Computed values

Compound & Space group & System & Functional & Em(V_Na) along the lowest-barrier path [eV] \\
\hline
Na2ZnO2 & P2_1/c & ion: Na, by: vacancy, directions: 1 & r2SCAN (on a learned potential's structures, which DFT didn't relax again where its forces were small, with any size correction from that potential's own relaxations) & 0.24 \\